La2YAlO6 (R-3) / HSE06 / calculated band gap 6.15 eV
SnPbSeTe (P4/mmm, tetragonal), -1.5% [001] uniaxial strain / PBEsol / calculated band gap 0.00 eV
Si3Fe (Fm-3m, cubic) / AM05 / calculated band gap 0.00 eV
ZrTiI8 (C2, monoclinic), (100) biaxial strain, ε = -1% / LDA / calculated band gap 1.02 eV
ScNbMo2Fe2 (Imm2, orthorhombic) / TPSS / calculated band gap 0.00 eV
TaNbW2S8 (Pmm2), +3% biaxial strain in the (010) plane / PBE+D3(BJ) / calculated band gap 0.00 eV
GeS (Cmcm, orthorhombic), lattice fixed to that of SnS / HSE06@PBE / calculated band gap 1.83 eV; vs experimental value: unstrained GeS (orthorhombic, Pnma): band gap = 1.8 eV
27R-SiC / GFN1-xTB (tight binding) / calculated band gap 2.34 eV; vs experimental value: SiC (2H, P63mc): band gap = 3.3 eV